{"compound": "Si(001)-(2×1) surface covered with adsorbed hydrogen", "system": "band of the bend of SiH bonded to two Si and Sn (the lower in wavenumber of 2 such; one mode per cell) at the reacting site after the step H* + H* → H2(g) (at neighbouring atoms of two dimers in one row (Si-H and Sn-H)), cell area 2.4 nm²", "method": "PBEsol", "remark": "not checked against measurements; the product may have lower forms", "infrared intensity I⊥ (per cell, field perpendicular to the surface plane) [km/mol]": 0.0}
{"compound": "α-cristobalite SiO2(101) surface with 4.9 single silanol groups per nm²", "system": "band of the bend of OH bonded to Hf and Si (mixed with the wag of NH2 bonded to Hf and N; one mode per cell) at the reacting site after the step O-HfCl3* + N2H4 → O-HfCl2(NHNH2)* + HCl (earlier: HfCl4 binds at O-H and loses Cl as HCl), cell area 1.6 nm²", "method": "r2SCAN+rVV10", "remark": "not checked against measurements; the product may have lower forms", "infrared intensity I⊥ (per cell, field perpendicular to the surface plane) [km/mol]": 280}
{"compound": "β-Si3N4(0001) with 6.0 NH2 and 6.0 NH per nm²", "system": "band of the twist of NH2 bonded to Hf and N (mixed with the rock of NH2 bonded to Hf and N; bend of NH bonded to Hf and N; one mode per cell) at the reacting site after the step N-HfCl3* + N2H4 → N-HfCl2(NHNH2)* + HCl (earlier: HfCl4 binds at N-H and loses Cl as HCl), 1.5 nm² cell", "method": "r2SCAN+rVV10", "remark": "not checked against measurements; the product may have lower forms", "infrared intensity I⊥ (per cell, field perpendicular to the surface plane) [km/mol]": 1.9}
{"compound": "amorphous InGaZnO4 with a surface OH density of 6.9 nm⁻²", "system": "band of the skeletal bend at N bonded to two C and Si (the highest in wavenumber of 3 such; one mode per cell) at the reacting site before the step O-SiH2(NEt2)* + H2O → O-SiH2(OH)* + HNEt2 (earlier: SiH2(NEt2)2 binds at O-H and loses NEt2 as HNEt2), cell area 1.2 nm²", "method": "PBEsol", "remark": "not checked against measurements; one small patch, and a learned potential made the glass", "infrared intensity I⊥ (per cell, field perpendicular to the surface plane) [km/mol]": 0.2}
{"compound": "Si0.5Ge0.5(100) surface with OH on the dimer Si and H on the dimer Ge, in a zigzag pattern along each row", "system": "band of the bend of GeH bonded to three Si (2 modes per cell) at the reacting site before the step O-H* + HfCl4 → O-HfCl3* + HCl, cell area 1.2 nm²", "method": "PBEsol", "remark": "not checked against measurements; one random arrangement of the alloy; rough, from few k-points", "in-plane infrared intensity Ix + Iy per cell [km/mol]": 710}
{"compound": "clean (-111) surface of HfO2 in the monoclinic phase", "system": "band of the antisymmetric N-C stretch of CH3 bonded to N (mixed with the rock of CH3 bonded to N; one mode per cell) at the reacting site after the step SiMe3(NMe2) → SiMe3* + NMe2*, cell area 1.3 nm²", "method": "PBEsol", "remark": "not checked against measurements; the product may have lower forms; rough, from few k-points", "in-plane infrared intensity Ix + Iy per cell [km/mol]": 15}
{"compound": "bare W(110)", "system": "band of the antisymmetric C-H stretch of CH2 bonded to C and Ru (2 modes per cell) at the reacting site after the step Ru(dmbd)(CO)3 → Ru(dmbd)(CO)2* + CO* (dmbd = 2,3-dimethylbutadiene), 1.1 nm² cell", "method": "r2SCAN+rVV10", "remark": "not checked against measurements; the product may have lower forms", "infrared intensity I⊥ (per cell, field perpendicular to the surface plane) [km/mol]": 0.4}
{"compound": "4H-SiC(0001) with each surface Si atom singly terminated by hydrogen", "system": "band of the rock of CH3 bonded to N (mixed with the antisymmetric N-C stretch of CH3 bonded to N; the 2nd highest in wavenumber of 3 such; 4 modes per cell) at the reacting site after the step Si-H* + Hf(NMe2)4 → Si-Hf(NMe2)3* + HNMe2, cell area 1.0 nm²", "method": "r2SCAN+rVV10", "remark": "not checked against measurements; the product may have lower forms", "infrared intensity I⊥ (per cell, field perpendicular to the surface plane) [km/mol]": 8.8}